First-principles data

NiAu3 (P4/nmm) | r²SCAN | shear modulus 24 GPa | Young modulus 69 GPa
Sn$_{3}$O$_{4}$ (P2$_{1}$/c) | r2SCAN+rVV10 | shear modulus 35 GPa | Young modulus 81 GPa
Bi2RuO6 (P-1) | r²SCAN | shear modulus 54 GPa | Young modulus 135 GPa
NaSrCd2GeBi (P21/m) | r2SCAN+rVV10 | shear modulus 20 GPa | Young modulus 51 GPa